NiSr$_6$Ba$_2$ (Fm-3m) by r2SCAN+rVV10 => ΔE$_f$ 0.02 eV/atom
Sn$_8$Zn$_3$Cd$_4$CuSb$_{16}$ (I-4) by r2SCAN+rVV10 => ΔE$_f$ -0.04 eV/atom
Tl$_2$Li$_2$GeTe$_4$ (Ibam) by r2SCAN+rVV10 => ΔE$_f$ -0.52 eV/atom
CsSrCl3 (Pnma) by r2SCAN+rVV10 => ΔE$_f$ -2.69 eV/atom
WV$_6$BiSr$_4$O$_{22}$ (P1) by r²SCAN => ΔE$_f$ -2.72 eV/atom
half-Heusler IrHfSb by r²SCAN => ΔE$_f$ -1.04 eV/atom
beta-Sr$_2$SiO$_4$ (P2$_1$/c) by r2SCAN+rVV10 => ΔE$_f$ -3.36 eV/atom [experimental value: formation enthalpy -2329 kJ/mol, or -3.448 eV/atom (monoclinic)]
Al$_{16}$Pb$_7$SrTe$_{32}$ (I422) by HSEsol => ΔE$_f$ -0.58 eV/atom
Ca2InN (Cmcm) by r2SCAN+rVV10 => ΔE$_f$ -0.87 eV/atom
Ca4N2S (Cmcm) by r²SCAN => ΔE$_f$ -1.37 eV/atom
wurtz-stannite CdLi$_2$GeS$_4$ by HSE06 => ΔE$_f$ -0.97 eV/atom
ScCsTe$_2$ (P6$_3$/mmc), spin polarization neglected by r²SCAN => ΔE$_f$ -1.47 eV/atom